| formula | space group | case | functional | remark | substitution energy [eV] |
|---|---|---|---|---|---|
| tetragonal VIr | - | tin-for-iridium substitution (Sn(Ir)), 1 in 16 | PET-OMat-S (machine-learned potential) | - | 0.94 |
| tetragonal CrPd5Te | P4/mmm | phosphorus-for-tellurium substitution (P(Te)), 1 in 4 | r2SCAN meta-GGA | not the ground state | -0.48 |
| Zr2TiS6 | P-3m1 | N substituting for S (site 2 of 3), 1 in 24 | DFT-LDA | doubtful: it includes the strain energy of another functional's geometry | 1.10 |
| hexagonal TiPo | P6_3/mmc | zirconium-for-titanium substitution (Zr(Ti)), 1 in 18 | DFT-LDA | doubtful: it includes the strain energy of another functional's geometry | -0.43 |
| trigonal Hf3NbAl2C2 | P3m1 | zinc-for-aluminum substitution (Zn(Al)) (next to 6 Al, 3 Hf and 3 Nb), 1 in 8 | HSE06 hybrid DFT | - | 0.87 |
| tetragonal ordered GaP0.25As0.75 | P-4m2 | nitrogen-for-phosphorus substitution (N(P)), 1 in 4 | DFT-LDA | doubtful: it includes the strain energy of another functional's geometry | 0.76 |
| chalcopyrite silver aluminum telluride | - | ruthenium-for-silver substitution (Ru(Ag)), 1 in 8 | DFT (PBEsol) | doubtful | 2.67 |
| 6H-barium ruthenate | P6_3/mmc | selenium-for-oxygen substitution (Se(O)) (site 2 of 2), 1 in 18 | r2SCAN meta-GGA | - | 4.27 |
| monoclinic La2Ni3Ga2 | P2_1/m | indium-for-gallium substitution (In(Ga)), 1 in 8 | DFT-LDA | doubtful: it includes the strain energy of another functional's geometry | 0.52 |
| triclinic Ta2V2C3 | P-1 | hafnium-for-tantalum substitution (Hf(Ta)), 1 in 10 | r²SCAN+SOC | doubtful: it includes the strain energy of another functional's geometry | -0.57 |
| rhombohedral ordered Mg0.5Cd0.5Se0.25Te0.75 | R3m | indium-for-cadmium substitution (In(Cd)) (next to 4 Te), 1 in 8 | MACE-MPA-0 (machine-learned potential) | - | 0.70 |
| Ag2ZnSnS4 | I-42m | Nb substituting for Ag, 1 in 10 | r²SCAN+D3(BJ) | doubtful | 0.63 |
| CuGaSiSe4 | I-4 | Cd substituting for Ga, 1 in 5 | mBEEF | doubtful: it includes the strain energy of another functional's geometry | 0.86 |
| cubic ScRuGa3 | Pm-3m | zinc-for-gallium substitution (Zn(Ga)) (14-fold site), 1 in 18 | DFT-LDA | doubtful: it includes the strain energy of another functional's geometry | 0.26 |
| rhombohedral Ca2PdAl3 | R-3m | indium-for-aluminum substitution (In(Al)), 1 in 12 | HSE06 hybrid DFT | - | 0.04 |
| hexagonal CaPt3PdB | P6/mmm | copper-for-palladium substitution (Cu(Pd)), 1 in 6 | r²SCAN+SOC | - | 0.12 |
| tetragonal NbPt12Al3 | P4/mmm | cadmium-for-aluminum substitution (Cd(Al)) (site 2 of 2), 1 in 6 | PET-OMAD-S (machine-learned potential) | - | 1.94 |
| orthorhombic manganese sulfide (MnS) | Cmc2_1 | antimony-for-sulfur substitution (Sb(S)), 1 in 16 | DFT (PBEsol) | - | 2.49 |
| ScRh6Ga5 | C2/m | Zn substituting for Ga (site 3 of 3), 1 in 15 | PET-OMat-S (machine-learned potential) | - | 0.03 |
| Sc2Ir3Rh3B4 | P2/m | Fe substituting for Rh (site 1 of 3), 1 in 6 | HSE06 hybrid DFT | doubtful: it includes the strain energy of another functional's geometry | 1.18 |
| triclinic MnBiNbO5 | P1 | cadmium-for-bismuth substitution (Cd(Bi)), 1 in 4 | WC | doubtful: it includes the strain energy of another functional's geometry | 0.17 |
| MnCo2Al | Fm-3m | Sb substituting for Mn, 1 in 8 | PET-OMat-S (machine-learned potential) | - | 0.83 |
| tetragonal Ti5Se4 | I4/m | strontium-for-titanium substitution (Sr(Ti)) (12-fold site), 1 in 15 | DFT (PBEsol) | - | 3.80 |
| BaIrGe3 | I4mm | Ga substituting for Ge (4-fold site), 1 in 15 | PET-OMat-S (machine-learned potential) | - | 0.01 |